Computed values

When the H-decorated Σ9 (114)[1$\bar{1}$0] symmetric tilt grain boundary in fcc Ir (interstitial solute, areal density 3.19 nm⁻²) is calculated with DFT-r2SCAN (remark: a lower structure may exist), the nearest-neighbor H-Ir distance (shortest) is 1.74 Å, the Bader-analysis charge state of the hydrogen solute (negative = electrons gained) is -0.08 e and the dilation normal to the GB plane relative to the clean GB is 0.06 Å.

When the reaction Al(C2H5)(Cp)* → Al(C2H5)* + (Cp)* on Al/Co-terminated CoAl(110) is calculated with harmonic transition-state theory on rev-vdW-DF2 (remark: this method missed its lab check on barriers; an adsorbate's ring lies on the surface, and has nearly left its metal), the log10 k$_{fwd}$ (s⁻¹) at 200 °C is 8.6, the log10 k$_{fwd}$ (s⁻¹) at 300 °C is 9.5 and the log10 k$_{fwd}$ (s⁻¹) at 400 °C is 10.1.